Simulation summary

HSE06 ΔSCF run on Al2O3/GaN(0001) interface, N atom (bonded to 3 Ga at 1.84 to 1.85 Å; 2.2 Å from the defect's centre; 3.5 Å into the GaN from the interface at the N face (000-1) of GaN) at a Ga vacancy (charge -3; 4.2 Å into the GaN from the interface at the N face (000-1) of GaN) in a stack (remark: atoms' shifts narrowly missed their lab check; one small model of the interface; the glass has partly ordered) finished: core-level N 1s binding-energy shift (relative to the mean line inside the GaN without the defect) = -2.56 eV